DFT results

Within DFT (PBE), ordered CaMgAsI₀.₅Br₀.₅ (Pmm2, no. 25) (1 + 1 superlattice) (remark: doubtful: it includes the strain energy of another functional's geometry) is found to have an E_f of -1.0 eV per atom.
Within SevenNet-l3i5 (machine-learned potential), ordered K₀.₅Li₀.₅Ta₀.₅Nb₀.₅O₃ (R3, no. 146) (1 + 1 superlattice) (remark: doubtful) is found to have an E_f of -2.5 eV per atom.
Within r2SCAN+D4, Tl2Al2SSe3 (P3m1) (remark: doubtful: it includes the strain energy of another functional's geometry) is found to have an E_f of -0.5 eV per atom.
An isolated sheet of molybdenum selenide MoSe₂ was studied in PBE+D2, where its E_f equals -0.6 eV per atom.
Within DFT (r2SCAN), In2PAs (P-4m2) is found to have an E_f of -0.4 eV per atom.
the silver gold thallium oxide AgAuTl₂O₄ (P6̄m2, no. 187) was studied in SevenNet-0 (machine-learned potential), where its E_f equals -0.5 eV per atom.
the silver gallium oxide AgGaO₂ (P3m1, no. 156) was studied in SevenNet-0 (machine-learned potential), where its E_f equals -1.0 eV per atom.
Ru₂IrCo intermetallic (I4/mmm, no. 139) was studied in DFT (r2SCAN) (remark: doubtful: it includes the strain energy of another functional's geometry), where its E_f equals 0.1 eV per atom.
Within DFT (r2SCAN), a sheet of HfSTe (remark: doubtful: it includes the strain energy of another functional's geometry) is found to have an E_f of -1.2 eV per atom.
Co₂NiPtCu₄ intermetallic (P4mm, no. 99) (2 + 2 superlattice) was studied in PET-OMat-S (machine-learned potential), where its E_f equals 0.0 eV per atom.
Within DFT (PBE), Ti₂PI (P6̄m2, no. 187) is found to have an E_f of -0.7 eV per atom.
Within DFT (PBEsol), Pb2SSe (P4/nmm) is found to have an E_f of -0.5 eV per atom.